Calculated properties

formula & case & theory & remark & transition-state energy relative to the separately adsorbed reactants [eV] \\
\hline
*RuCl4 + *B → *RuCl3 + *BCl on Ru(0001) & - & RPBE//rev-vdW-DF2 & the saddle is only one stage's, and another may be higher; DFT didn't follow the whole path & 0.63 \\
*MoCl4 + *Al → *MoCl3 + *AlCl on Mo(111) & - & rev-vdW-DF2 & this method missed its lab check; only an estimate, as no saddle converged & 0.66 \\
reaction Ir(C2H4)2(acac)* + O* → Ir(CH3C(O)CC(CH3)O)(C2H4)2* + OH* on Ir(111) & acac: acetylacetonate & r²SCAN+rVV10//rev-vdW-DF2 & the same calculation in rev-vdW-DF2 missed its lab check; the barrier may be too low, as DFT didn't follow the whole path & 1.55 \\
*RhF6 + *Si → *RhF5 + *SiF on Rh(111) & - & RPBE//rev-vdW-DF2 & - & 0.11 \\